ruthenium substituting for scandium at the Σ3 (112)[1-10] symmetric tilt grain boundary in L1_2 Al3Sc, one segregated atom for every 1.64 nm² of boundary by RPBE (remark: not checked against measurements) => minimum segregation energy over all sites, relative to a substitutional site in bulk Al3Sc (negative if bound) -1.23 eV